First-principles data

When the point defect Ta$_\text{Sc}$ (8-fold site) in Sc$_{5}$Si$_{3}$ (P6$_{3}$/mcm) (1 in 30) is calculated with SOGGA, the average DOS within approximately ±0.4 eV of the Fermi level is 0.719 states/eV per atom.
We ran hybrid DFT (HSE06) on Mn substituting for Pt (next to 8 Al, 2 Cu and 1 Pt) in Pt2NiCuAl6 (Cm) (1 in 6) and found that its average DOS within approximately ±0.4 eV of the Fermi level is 0.210 states/eV per atom.
We ran PET-OMat-S (machine-learned potential) on the (100) surface of VCr7 (I4/mmm) (8.0 Å film) and found that its surface energy σ is 3.16 J m-2.
When the (001) surface of SrZnCl4 (I41/a) (7.1 Å film) is calculated with hybrid DFT (HSE06), the surface energy σ is 0.17 J m-2.
We ran DFT (PBEsol) on Cd substituting for Zr (6-fold site) in Zr3AlC2 MAX phase (P63/mmc) (1 in 18) and found that its ΔE$_{sub}$ is 5.87 eV.
We ran hybrid DFT (HSE06) on a (100) film of Ni5Ge (about 11 Å thick) and found that its average DOS within approximately ±0.2 eV of the Fermi level is 0.241 states/eV per atom, its spin polarisation in the vicinity of the Fermi level is -7.94 % and its maximum spin magnetic moment on a single atom is 0.877 μ_B.
When LaIr$_{2}$GeP (P4/nmm) is calculated with DFT (PBEsol) (remark: without LO-TO splitting), the top zone-centre optical mode is 442 1/cm.
We ran hybrid DFT (HSE06) on the (100) surface of Y2Au2Bi (P4/mbm) (11.8 Å film) (remark: doubtful) and found that its average DOS within approximately ±0.2 eV of the Fermi level is 0.548 states/eV per atom.
When BaMn$_{2}$Al$_{9}$ (P6/mmm) is calculated with SevenNet-0 (machine-learned potential), the bulk modulus is 77 GPa.
We ran DFT (PBEsol) on the point defect Ti$_\text{Ta}^{0}$ (next to 1 Ti and 7 W) in TiTa$_{6}$W$_{5}$ (Immm) (24-atom cell) and found that its average DOS within approximately ±0.4 eV of the Fermi level is 0.963 states/eV per atom.
When the (11$\bar{2}$0) Pb$_{3}$Sn$_{2}$S$_{2}$Se$_{3}$ surface (R3m) (4.2 Å film) is calculated with hybrid DFT (HSE06), the calculated band-gap energy is 1.92 eV.
We ran DFT (PBEsol) on RhCoCu2Al6 (P3m1) and found that its volume is 14.4 Å³/atom.
When Cs$_{3}$ReO$_{4}$ (I$\bar{4}$2m) is calculated with DFT (r2SCAN), the orientationally averaged effective hole mass (harmonic average) is 3.176 mₑ.
When Ba$_{3}$CaTe$_{4}$ (Cmmm) is calculated with hybrid DFT (HSE06), the density ρ is 4.891 g cm⁻³, the average nearest-neighbour interatomic distance is 3.388 Å, the cell length a is 9.741 Å, the lattice constant b is 13.77 Å, the c is 4.871 Å and the mean separation ⟨d⟩ between tellurium and its 6 closest neighbors is 3.446 Å.
We ran DFT (r2SCAN) on the (11$\bar{2}$0) La$_{2}$BiS surface (R$\bar{3}$m) (10.9 Å film) and found that its surface energy σ is 0.88 J m-2.
We ran optPBE-vdW on AgZn2AlSe4 (Fmm2) and found that its conduction-band effective mass is 0.10 mₑ.
We ran HSE06+D3 on a sheet of Hf4TiSSe9 (Cm) (1 layer) and found that its calculated band-gap energy is 1.00 eV.
When the (010) surface of Cr4Ni (Fmmm) (7.7 Å film) is calculated with DFT (PBEsol), the average DOS within approximately ±0.2 eV of the Fermi level is 1.156 states/eV per atom.
When the (110) Pd$_{2}$GeSi surface (P4mm) (9.6 Å film) is calculated with DFT (r2SCAN), the average DOS within approximately ±0.2 eV of the Fermi level is 0.226 states/eV per atom.
We ran r2SCAN+SOC on IrRh$_{3}$ (Pmmm) and found that its ΔE$_{f}$ is -0.02 eV/atom.
When the (110) lithium peroxide surface (Pnma) (7.9 Å film) is calculated with hybrid DFT (HSE06), the valence band maximum below the vacuum level is 5.64 eV.
We ran hybrid DFT (HSE06) on the point defect V$_\text{K}^{0}$ (9-fold site) in KAs (P2$_{1}$2$_{1}$2$_{1}$) (32-atom cell) and found that its calculated widest band gap in the vicinity of the Fermi level is 1.254 eV and its calculated energy gap between occupied and unoccupied states is 0.000 eV.
We ran N12 on the (100) Ti$_{2}$RuSi$_{2}$ surface (P4/mbm) (12.3 Å film) and found that its average DOS within approximately ±0.2 eV of the Fermi level is 0.724 states/eV per atom.
When the (100) LaPtRhGe$_{2}$ surface (P4/nmm) (8.5 Å film) is calculated with BEEF-vdW, the average DOS within approximately ±0.2 eV of the Fermi level is 0.665 states/eV per atom.